{"formula": "Ca6SiGeO2", "sg": "Fm-3m", "xc": "MACE-MPA-0+D3(BJ) (machine-learned potential)", "remark": "doubtful: the cell and its end members may not have kept one structure", "enthalpy of mixing ΔH_mix from the Pm-3m end members Ca3GeO and Ca3SiO [meV per atom]": -3.863}